Computed values

zinc-blende SiC (3C, F-43m) with 3.12% V substitution on the Si sublattice (1.5×10²¹ dopants/cm³) (neutral dopants in a periodic supercell, lattice constants fixed at the undoped r2SCAN values, -42m site symmetry, without SOC) was studied in TASK on r²SCAN geometries (remark: not checked against measurements; another form is close in energy, and other methods may prefer it), where its V contribution to the conduction band minimum equals 9.3 % and its conduction band edge spin splitting (minority minus majority) equals 0.047 eV.

4H-SiC (P63mc) at a substitutional V doping level of 7.6×10²⁰/cm³ (1.56% of Si lattice sites) (ordered array of neutral impurities on quasi-cubic (k) sites, 4 nearest-neighbor C, pure host's r2SCAN lattice, local symmetry C1h, spin-orbit coupling neglected) was studied in TASK on r²SCAN geometries (remark: not checked against measurements; another form is close in energy, and other methods may prefer it), where its V contribution to the conduction band minimum equals 15 % and its conduction band edge spin splitting (minority minus majority) equals -0.059 eV.